Q: What does PBEsol give for tetragonal Ca2 O4 Ta1 (space group I4/mmm)?
A: The volume is 13 Å³/atom.

Q: What does PBEsol give for monoclinic Ag2 In3 Sn1 (space group C2/m)?
A: The volume is 22 Å³/atom.

Q: What does HSE06 give for tetragonal Al3 Co2 Cu1 (space group P4/mmm) (+1.5% biaxial strain in the (100) plane)?
A: The volume is 12 Å³/atom.

Task: estimate the SCAN+rVV10 result for orthorhombic Te5 Zr1 (space group Cmcm) (-2% biaxial strain in the (001) plane).
Answer: volume 33 Å³/atom

Q: What does rev-vdW-DF2 give for trigonal Ge1 In1 Te3 (space group P-31m) (+1% biaxial strain in the (0001) plane)?
A: The volume is 32 Å³/atom.

Q: What does PBEsol give for RuSi2 (space group P4/mmm)?
A: The formation energy is -0.5 eV/atom.
Experimentally, RuSi2 (phase not stated) has a formation enthalpy of -16 kcal/mol (298 K).

Q: What does r2SCAN give for rhombohedral Al3 As5 B1 Ga1 (space group R3m)?
A: The lattice constant a is 3.900 Å, the lattice constant c is 48.09 Å, the density is 4.216 g/cm³ and the mean distance to the nearest neighbour is 2.341 Å.

Q: What does HSE06 give for Cu2ZnGeS3Te (space group P1) (at 2 GPa)?
A: The theoretical smallest direct gap is 1.091 eV.

Q: What does PET-MAD-S 1.6 (machine-learned potential) give for rhombohedral Cl6 Cs1 Ta1 (space group R-3) (remark: without LO-TO splitting)?
A: The highest zone-center phonon frequency is 375 cm-1.

Q: What does PBEsol give for tetragonal Si4 W3 (space group I4/mmm)?
A: The density of states within about 0.2 eV of the Fermi level is 0.166 states/eV per atom, the shear modulus (Hill average) is 189.4 GPa, the Young's modulus (Hill average) is 452.0 GPa, the elastic constant C11 is 412.1 GPa, the elastic constant C12 is 163.8 GPa and the elastic constant C13 is 140.6 GPa.

Q: What does HISS give for tetragonal Fe1 Mn4 Ni4 Pt1 (space group P4mm) (-0.8% biaxial strain in the (001) plane)?
A: The volume is 13 Å³/atom.

Task: estimate the PBEsol result for VTi3S4Te4 (space group P3m1) (on the lattice of VSn3S4Te4).
Answer: net magnetic moment 0.1 μB/atom

Q: What does vdW-DF-cx give for cubic S1 V1 (space group F-43m)?
A: The theoretical band gap is 0.0 eV.

Q: What does SevenNet-l3i5 (machine-learned potential) give for orthorhombic Nb3 Si2 Zr1 (space group Fmm2) (+2% biaxial strain in the (010) plane)?
A: The energy relative to the unstrained cell is 9.860 meV/atom and the mean in-plane stress, positive in tension is 4.431 GPa.

Q: What does HSE06+D3(BJ) give for monoclinic C4H3BrN2 (space group P21/c)?
A: The mean electron effective mass is 3.54 m_e.

Task: estimate the r2SCAN result for tetragonal Al5 Pt2 Ta1 (space group I4/mmm).
Answer: density 9.580 g/cm³, mean distance to the nearest neighbour 2.597 Å, lattice constant a 3.935 Å, lattice constant c 15.81 Å and mean distance from the Pt site to its 12 nearest neighbours 2.754 Å

Task: estimate the PBEsol result for orthorhombic Mg3 Te4 Y1 (space group Cmmm) (+3% biaxial strain in the (001) plane).
Answer: reflectance at 589 nm 27.07 %, refractive index at 589 nm 3.145, extinction coefficient at 589 nm 0.263, refractive index at 193 nm 1.182 and extinction coefficient at 193 nm 2.139

Q: What does LDA give for PtPd6Cu (space group P4/mmm)?
A: The density of states within about 0.2 eV of the Fermi level is 1.738 states/eV per atom.

Task: estimate the BLYP result for rhombohedral ordered K0.5Na0.5BaBr3 (space group R3) (remark: doubtful: it includes the strain energy of another functional's geometry).
Answer: formation energy -2.3 eV/atom

Q: What does MS0 give for Mg4Rh2PtAu (space group R-3m) (+1% biaxial strain in the (0001) plane, other dimensions held)?
A: The density of states within about 0.2 eV of the Fermi level is 0.150 states/eV per atom.

Task: estimate the PET-OMat-S+D3(BJ) (machine-learned potential) result for monoclinic Al1 As1 In3 N3 (space group Pm) (+2.4% biaxial strain in the (100) plane, other dimensions held).
Answer: energy relative to the unstrained cell 14.20 meV/atom and mean in-plane stress, positive in tension 5.338 GPa

Q: What does PBEsol give for Pd6AuAl2 (space group Fmmm)?
A: The bulk modulus is 184 GPa.

Task: estimate the LDA result for tetragonal C1 I4 (space group I-42m) (+1.6% uniaxial strain along [110]).
Answer: volume 33 Å³/atom

Task: estimate the PET-OMAD-S (machine-learned potential) result for cubic Mg6 W1 (space group Fm-3m).
Answer: volume 21 Å³/atom

Task: estimate the PET-MAD-S 1.6 (machine-learned potential) result for orthorhombic Ga2 La1 Pd1 (space group Cmcm).
Answer: lowest optical phonon at the zone centre (negative if imaginary) 12.75 cm⁻¹

Q: What does LDA give for cubic Al1 Mn1 (space group Pm-3m) (+0.75% uniaxial strain along [111])?
A: The volume is 12 Å³/atom.

Q: What does MS2 give for Sn7Ge4C (space group P3m1)?
A: The density of states within about 0.4 eV of the Fermi level is 0.190 states/eV per atom.

Task: estimate the HSE06 result for tetragonal Mg5 Sc3 (space group I4/mmm).
Answer: theoretical band gap 0.0 eV

Task: estimate the vdW-DF-cx result for tetragonal Ge1 S1 Se1 (space group P-4m2) (remark: doubtful: the cell is unstable against strain in DFT).
Answer: shear modulus (Hill average) 13.56 GPa, Young's modulus (Hill average) 35.51 GPa, elastic constant C11 103.7 GPa, elastic constant C12 9.27 GPa, elastic constant C13 16.17 GPa and elastic constant C33 30.24 GPa

Q: What does HSE06 give for orthorhombic As1 Mg2 N3 (space group Cmc21) (+3.38% shear strain between [100] and [001])?
A: The onset of strong absorption (10 per μm) is 5.491 eV, the reflectance at 589 nm is 11.87 %, the refractive index at 589 nm is 2.051, the extinction coefficient at 589 nm is 0.000, the refractive index at 193 nm is 2.637 and the extinction coefficient at 193 nm is 0.617.

Q: What does PBEsol give for monoclinic Cu6 Ni1 (space group C2/m) (remark: without LO-TO splitting)?
A: The highest zone-center phonon frequency is 271 cm-1.

Task: estimate the GW (G0W0@HSE06) result for monoclinic Ge1 H4 (space group C2/c).
Answer: theoretical smallest direct gap 3.255 eV